Computed values

## HfO2: the (−111) surface of monoclinic HfO2 with 1 C, 1 O and 2 H added, structure 414c21
PBEsol results
net change in energy since the start: -1.41 eV

## Si: the Si(001) surface with 1 B, 1 Cl and 2 H added, structure fd5e16
PBEsol results
net change in energy since the start: -3.70 eV

## GaN: GaN with 2 Ga and 1 Mg added, in charge state +2, structure bff94b
r²SCAN results
net change in energy since the start: -0.32 eV

## Ge: the Ge(001) surface with 1 O, 2 P and 2 H added, structure ecec07
PBEsol results
net change in energy since the start: -3.18 eV

## Al2O3: α-Al2O3 with 1 O and 4 H added, in charge state +2, structure 2d8bd1
PBEsol results
net change in energy since the start: -1.69 eV

## Cu: the Cu(100) surface with 1 Cu, 1 O and 1 H added, structure 645766
r²SCAN results
net change in energy since the start: -1.18 eV

## SiO2: α-quartz with 1 N and 1 O added, structure 6a3285
PBEsol results
net change in energy since the start: -3.49 eV